Calculated properties

formula & case & functional & remark & result \\
\hline
shorted FeCAP made of (001)-oriented Pca21 Hf0.5Zr0.5O2 and (111)-oriented, titanium-terminated TiN electrodes & 8 cation planes thick, ordered alloy, rock-salt TiN strained to fit the film, abrupt single-domain model, polarization counted from cubic fluorite, with 1 O removed for each outermost cation at its top interface & PBEsol on r²SCAN+rVV10 geometries & not checked against measurements; a band edge is near the Fermi level in r2SCAN+rVV10, so carriers may spill into the film & Δ[(φ_n,top + φ_n,bottom)/2] between polarization states (up − down) -0.23 eV \\
zero-bias MIM junction of FE Hf0.5Zr0.5O2(111) (Pca2_1) with Ru(0001) on both sides & 6 cation planes thick, ordered alloy, hcp Ru strained to fit the film, abrupt single-domain model, polarization counted from cubic fluorite, with Ta in place of all the outermost cations and 1/2 O added for each outermost cation at its top interface & PBEsol on r²SCAN+rVV10 geometries & not checked against measurements & Δ[(φ_n,top + φ_n,bottom)/2] between polarization states (up − down) -0.11 eV; energy difference between polarization states (up minus down) -0.48 J/m^2 \\
short-circuited metal-insulator-metal stack (metal: Al(111), insulator: wurtzite Al0.67Sc0.33N(0001)) & 8 cation planes thick, ordered alloy with zigzag chains of the rarer cation, fcc Al strained to fit the film, abrupt single-domain model, with 1/3 O added for each outermost cation at its top interface & RPBE on r²SCAN+rVV10 geometries & not checked against measurements; an electrode reconstructed & Δ[(φ_n,top + φ_n,bottom)/2] between polarization states (up − down) -0.56 eV; energy difference between polarization states (up minus down) -0.05 J/m^2 \\
a shorted capacitor of polar (Pca21) Hf0.5Zr0.5O2 (001) between W(110) electrodes & 8 cation planes thick, ordered alloy, bcc W strained to fit the film, abrupt single-domain model, polarization counted from cubic fluorite, with 1/2 H added for each outermost cation at its top interface & RPBE on r²SCAN+rVV10 geometries & not checked against measurements & Δ[(φ_n,top + φ_n,bottom)/2] between polarization states (up − down) -0.18 eV; energy difference between polarization states (up minus down) -0.11 J/m^2 \\
shorted capacitor of wurtzite Al0.67Sc0.33N (0001) on Ti-ended TiN(111) and under Al(111) & 8 cation planes thick, ordered alloy with zigzag chains of the rarer cation, rock-salt TiN and fcc Al strained to fit the film, abrupt single-domain model & RPBE on r²SCAN+rVV10 geometries & not checked against measurements; the bottom electrode is strained by up to 5.6%; an electrode reconstructed & Δ[(φ_n,top + φ_n,bottom)/2] between polarization states (up − down) -0.58 eV; energy difference between polarization states (up minus down) -0.45 J/m^2 \\
zero-bias MIM junction of FE Hf0.5Zr0.5O2(001) (Pca2_1) with Mo(110) on both sides & 8-cation-layer ordered-alloy film, bcc-Mo electrodes strained to the film lattice, monodomain, sharp interfaces, P relative to cubic fluorite, top interface with 1/2 extra O per terminal cation & LDA on r²SCAN+rVV10 geometries & not checked against measurements & Δ[(φ_n,top + φ_n,bottom)/2] between polarization states (up − down) 0.14 eV; energy difference between polarization states (up minus down) -0.16 J/m^2 \\
shorted capacitor of wurtzite Al0.67Sc0.33N (0001) on Ti-ended TiN(111) and under Ru(0001) & 8 cation planes thick, ordered alloy with zigzag chains of the rarer cation, rock-salt TiN and hcp Ru strained to fit the film, abrupt single-domain model & r²SCAN+rVV10 & not checked against measurements; the bottom electrode is strained by up to 5.6% & Δ[(φ_n,top + φ_n,bottom)/2] between polarization states (up − down) -0.52 eV; energy difference between polarization states (up minus down) -1.38 J/m^2; top-contact voltage for zero energy difference between opposite polarizations, to linear order 0.62 V \\
short-circuited metal-insulator-metal stack (metal: Pt(111), insulator: wurtzite Al0.67Sc0.33N(0001)) & 8 cation planes thick, ordered alloy with zigzag chains of the rarer cation, fcc Pt strained to fit the film, abrupt single-domain model, with 1/3 N removed for each outermost cation at its top interface & TASK on r²SCAN+rVV10 geometries & not checked against measurements & Δ[(φ_n,top + φ_n,bottom)/2] between polarization states (up − down) -1.03 eV \\